Computed values

1. W₂Ir₃Ru₃ in P-3m1, trigonal: PBEsol heat of formation -0.3 eV atom⁻¹
2. RhSnTe in P2₁/c, monoclinic, biaxially strained by -3% in the (010) plane: r²SCANh computed direct gap Eg,dir 0.782 eV
3. Pd3Al in Pm-3m, on the lattice of Pd3Sn: PET-OMAD-S (machine-learned potential) bulk elastic modulus 116 GPa
4. MnCo₇ in Im-3m, cubic: PBEsol density ρ 8.994 g/cm^3, mean nearest-neighbour distance 2.411 Å, unit cell dimension a 5.568 Å, average of the 8 shortest interatomic distances from the Co site 2.411 Å
5. CuIrAl₁₀ in Pmmm, orthorhombic, under +4.5% shear between [010] and [001]: r2SCAN mean nearest-neighbour distance 2.676 Å, shortest Cu–X distance (X in the first shell) 2.558 Å, first-shell Cu bond distance (max.) 2.843 Å
6. C₅H₈NO₃PTe in P2₁/c, monoclinic: rVV10 computed band gap 1.6 eV
7. SrMgAg₂In₂ in P-3m1, trigonal, biaxially strained by -0.5% in the (0001) plane: HSE06 N(E) within ~0.2 eV of EF 0.371 states/eV per atom, mean in-plane stress (negative in compression) -0.673 GPa
8. vacancy-ordered double perovskite Rb₂SeBr₆, at a pressure of 2 GPa: r²SCAN0 computed direct gap Eg,dir 3.480 eV